DFT results

compound  symmetry  system  theory  remark  result
ZrHfO4  Pc, monoclinic  Al_Hf center, μ_tot(q = 0) = 1 μB, μ_tot(q = -1) = 0 μB  HSE06  the same atoms are lower as another defect; from an extrapolated curve; such barriers missed their lab check, and real ones can be far lower  Marcus capture barrier (electron capture at charge 0) 1.82 eV
HfSiO4  I41/amd  Si on Hf's site, net spin 0 μB at charge 0 and 1 μB at charge -1  DD-r2SCAN  other motions may carry the capture; such barriers missed their lab check, and real ones can be far lower  Marcus capture barrier (hole capture at charge -1) 1.34 eV
zinc-blende InP  F-43m, cubic  Cr_In center, μ_tot(q = +1) = 2 μB, μ_tot(q = 0) = 3 μB  DD-r2SCAN  may be a broken-symmetry spin state; such barriers missed their lab check, and real ones can be far lower  Marcus capture barrier (electron capture at charge +1) 1.17 eV; classical capture barrier from the configuration-coordinate curves (hole capture at charge 0) 0.04 eV; Marcus capture barrier (hole capture at charge 0) 0.02 eV
hexagonal La2O3  P-3m1  vanadium (V, which isn't a vacancy) on La's site, net spin 1 μB at charge +1 and 2 μB at charge 0  HISS  the host also self-traps holes; such barriers missed their lab check, and real ones can be far lower  Marcus capture barrier (hole capture at charge 0) 0.42 eV